DFT results

r²SCAN+U+rVV10 predicts that Tl2MnCl3F (Immm) has a total magnetic moment per atom of 0.00 Bohr magnetons per atom. r²SCAN+rVV10 gives C26H26Br2CuN6O2S2 (P-1, triclinic) a hole effective density of states (Nv) at room temperature of 3.5e+20 cm⁻³, a ΔE to next VB (same spin) of 0.22 eV and an absolute energy difference between the majority- and minority-spin VBMs of 0.01 eV. r2SCAN gives the titanium nickel phosphide TiNi4P2 (P42/mnm, tetragonal) a 3d-projected local density of states at the Fermi level per eV per titanium atom of 1.53, a 3d-projected local density of states at the Fermi level per eV per nickel atom of 0.70 and a 3p-projected local density of states at the Fermi level per eV per phosphorus atom of 0.24. r²SCAN+U shifted to the HSE06 gap predicts that the sodium strontium iron oxide NaSr3FeO6 (R-3c, rhombohedral) has a calculated onset energy in excess of the band gap Eg of 0.08 eV, a direct absorption edge (α = 10 μm⁻¹) of 2.88 eV, a direct contribution to the absorption coefficient at 589 nm of 0.00 per μm and a maximum theoretical PV efficiency for a 0.5-micrometer-thick absorber (direct absorption only) of 8.0 %.